DFT results

With DFT (r2SCAN), we obtain for GaAl<sub>4</sub>N<sub>5</sub> (Immm, #71) (under 9 GPa) a lattice constant a of 2.851 Å, a lattice constant b of 4.033 Å, a lattice constant c of 14.27 Å, a density of 5.014 g/cm³, a mean distance to the nearest neighbour of 1.999 Å and a shortest distance from Ga to its first shell of neighbours of 2.016 Å. With DFT (r2SCAN), we obtain for CaNbNO<sub>2</sub> (P4mm, #99) a lattice constant a of 3.818 Å, a lattice constant c of 4.707 Å, a density of 4.331 g/cm³, a mean distance to the nearest neighbour of 2.003 Å and a mean distance from Ca to its 8 nearest neighbours of 2.625 Å. With rVV10, we obtain for PbWS<sub>4</sub> (P1, #1) a lattice constant a of 3.485 Å, a lattice constant b of 6.132 Å, a lattice constant c of 6.895 Å, a density of 6.199 g/cm³, a mean distance to the nearest neighbour of 2.466 Å and a mean distance from Pb to its 6 nearest neighbours of 2.931 Å. Calculations on RhZn2Ga (P63/mmc) with DFT (r2SCAN) yield a lattice constant a of 4.180 Å, a lattice constant c of 7.986 Å, a density of 8.337 g/cm³ and a mean distance to the nearest neighbour of 2.504 Å. With DFT (r2SCAN), we obtain for MoFe3Si2 (P4/mmm) a lattice constant a of 2.714 Å, a lattice constant c of 8.966 Å, a density of 8.038 g/cm³, a mean distance to the nearest neighbour of 2.380 Å and a mean distance from Mo to its 12 nearest neighbours of 2.651 Å. Calculations on Ga<sub>2</sub>Se<sub>2</sub>Te (R-3m, #166) with r2SCAN+rVV10 yield a lattice constant a of 3.776 Å, a lattice constant c of 28.68 Å, a density of 5.979 g/cm³, a mean distance to the nearest neighbour of 2.589 Å, a shortest distance from Te to its first shell of neighbours of 2.965 Å and a longest distance from Te to its first shell of neighbours of 2.965 Å. Calculations on CaCoMnGe<sub>2</sub> (I-4m2, #119) ((001) in-plane biaxial strain of +1.5%) with DFT-PBEsol yield a lattice constant a of 3.985 Å, a lattice constant c of 10.35 Å, a density of 6.045 g/cm³, a mean distance to the nearest neighbour of 2.515 Å, a shortest distance from Co to its first shell of neighbours of 2.366 Å and a longest distance from Co to its first shell of neighbours of 2.366 Å. Calculations on Be<sub>2</sub>CdHgSe<sub>4</sub> (I-4, #82) with DFT (r2SCAN) yield a lattice constant a of 5.737 Å, a lattice constant c of 10.82 Å, a density of 6.032 g/cm³ and a mean distance to the nearest neighbour of 2.352 Å. With DFT (r2SCAN), we obtain for Sn<sub>3</sub>Ge<sub>4</sub>C<sub>3</sub> (Cm, #8) (remark: doubtful: the k-mesh, or the interpolation on it, may be too coarse) a lattice constant a of 21.38 Å, a lattice constant b of 3.319 Å and a mean distance from Ge to its nearest neighbour of 2.107 Å. Calculations on Ta<sub>3</sub>MoGa<sub>2</sub>C<sub>2</sub> (P3m1, #156) with DFT (r2SCAN) yield a lattice constant a of 3.110 Å, a lattice constant c of 13.33 Å, a density of 11.93 g/cm³ and a mean distance to the nearest neighbour of 2.309 Å. With DFT (r2SCAN), we obtain for Y<sub>4</sub>Rh<sub>3</sub>Pd (P4/mmm, #123) a lattice constant a of 4.830 Å, a lattice constant c of 6.958 Å, a density of 7.885 g/cm³ and a mean distance to the nearest neighbour of 2.970 Å. With DFT (r2SCAN), we obtain for Nb<sub>3</sub>Pd (Pm-3n, #223) a lattice constant a of 5.175 Å, a density of 9.231 g/cm³ and a mean distance to the nearest neighbour of 2.664 Å. Calculations on In4GaP3Sb2 (R3m) with DFT (r2SCAN) yield a lattice constant a of 4.293 Å, a lattice constant c of 53.09 Å, a density of 5.087 g/cm³, a mean distance to the nearest neighbour of 2.588 Å, a shortest distance from Sb to its first shell of neighbours of 2.649 Å and a longest distance from Sb to its first shell of neighbours of 2.820 Å. Calculations on Hf<sub>3</sub>S<sub>4</sub>Te<sub>2</sub> (C2/m, #12) ((100) in-plane biaxial strain of -2%) with rVV10 yield a lattice constant a of 15.53 Å, a lattice constant b of 3.664 Å, a lattice constant c of 8.727 Å, a density of 6.430 g/cm³, a mean distance to the nearest neighbour of 2.612 Å and a shortest distance from Hf to its first shell of neighbours of 2.512 Å. Calculations on RbK2LaI6 (R3) with DFT (r2SCAN) yield a lattice constant a of 8.796 Å, a lattice constant c of 23.08 Å, a density of 3.427 g/cm³ and a mean distance to the nearest neighbour of 3.297 Å. With r2SCAN+D3(BJ), we obtain for HfZrS4 (P2/m) (-1.6% biaxial strain in the (001) plane) a lattice constant a of 5.757 Å, a lattice constant b of 3.587 Å, a lattice constant c of 6.339 Å, a density of 5.048 g/cm³, a mean distance to the nearest neighbour of 2.533 Å and a shortest distance from S to its first shell of neighbours of 2.526 Å.